Compound & Case & Method & Remark & Result \\
\hline
amorphous In-Ga-Zn-O (In:Ga:Zn = 2:1:3) & O atom (bonded to 1 In and 3 Zn; 3.38 Å from the defect) at an O vacancy holding one H (charge +1; as H on metal; the missing O was bonded to 1 In, 1 Ga and 2 Zn; nearest metals Zn at 1.8 Å, Zn at 1.9 Å, In at 2.2 Å, Ga at 2.3 Å and Zn at 3.4 Å) & HSE06 on r2SCAN geometries & such values missed their lab check; a learned potential made the glass & nuclear quadrupole coupling constant C_Q of ¹⁷O 2.62 MHz \\
amorphous In-Ga oxide (In:Ga = 1:2) & O atom (bonded to 2 In and 1 Ga; 2.39 Å from the defect) at interstitial H (charge -1; as H on metal; nearest metals Ga at 1.8 Å, In at 2.0 Å, In at 2.7 Å, Ga at 3.2 Å and In at 3.4 Å) & r2SCAN meta-GGA & such values missed their lab check; a learned potential made the glass; usually not the lowest form at this charge & nuclear quadrupole coupling constant C_Q of ¹⁷O 4.21 MHz; EFG tensor asymmetry 0.66 \\
In-Ga-O in the amorphous phase (In:Ga at. ratio 2:1) & O atom (bonded to 3 In and 1 Ga; 3.76 Å from the defect) at an O vacancy (charge 0; the missing O was bonded to 4 In; nearest metals In at 1.6 Å, In at 2.2 Å, In at 2.2 Å, In at 2.6 Å and In at 3.6 Å) & LAK on r2SCAN geometries & such values missed their lab check; a learned potential made the glass; the sign means little, as η is near 1 & nuclear quadrupole coupling constant C_Q of ¹⁷O -1.34 MHz \\
InGaZnO4 in the amorphous state & O atom (bonded to 1 In, 1 Ga and 1 Zn; to 3 In, 1 Ga and 1 Zn without the defect; 3.83 Å from the defect) at an O vacancy with one H 2.3 Å away (charge -1; as H on metal; the missing O was bonded to 3 In and 1 Ga; the metals nearest to the vacant site are In at 1.9 Å, In at 1.9 Å, Ga at 2.1 Å, In at 2.6 Å and Ga at 3.6 Å) & r2SCAN meta-GGA & such values missed their lab check; a learned potential made the glass; it may ionize in a larger cell; metals trap two of the electrons, and in HSE06 such forms are almost never as stable as charge +1 & nuclear quadrupole coupling constant C_Q of ¹⁷O 3.06 MHz; EFG tensor asymmetry 0.29 \\